* Hg3Se2Te (P31m): HSE06 calculated energy gap 0.00 eV
* Mg2LaZn4 (I4/mmm), (100) surface, 10.4 Å film: HSE06 calculated energy gap 0.00 eV